U2Ru12Si7 (#174) | DFT-r2SCAN | B_0 225 GPa
NbNi4 (#87) | DFT-r2SCAN | B_0 227 GPa
Ag3Sn4Se8 (#12) | DFT-r2SCAN | B_0 55 GPa
HfZr2C3 (#164) | DFT (LDA) | B_0 253 GPa
BiSnO2Br (#63) | r2SCAN+rVV10 | B_0 55 GPa
BaBiO(BO3) (#33) | DFT-r2SCAN | B_0 53 GPa
Li2CuAl2 (#166) | DFT-r2SCAN | B_0 70 GPa
Sc3Si2 (P4/mbm) | r2SCAN+rVV10 | B_0 97 GPa
ZnAlPSe (#31) | r2SCAN+rVV10 | B_0 78 GPa
Ti6AlSi (#187) | DFT-r2SCAN | B_0 130 GPa
Zr4NbC5 (#139) | DFT-r2SCAN | B_0 245 GPa
corundum-type Mg4Ta2O9 | r2SCAN+rVV10 | B_0 167 GPa